Simulation summary

Q: What does rev-vdW-DF2 with spin-orbit coupling give for a 6-layer WSe$_2$ stack with stacking sequence AbA CaC BcB CaC AbA BcB from bottom to top (sites lettered from the bottom, anions in capitals) (remark: not checked against measurements)?
A: The contribution of layer 5 from the bottom to the conduction band minimum is 8 % and the contribution of layer 6 from the bottom to the conduction band minimum is 2 %.

Task: estimate the rev-vdW-DF2 with spin-orbit coupling result for a 6-layer stack of BN in Ab Bc Ca Bc Ab Bc stacking (sites lettered from the bottom, anions in capitals) (remark: not checked against measurements).
Answer: contribution of layer 5 from the bottom to the conduction band minimum 8 % and contribution of layer 6 from the bottom to the conduction band minimum 1 %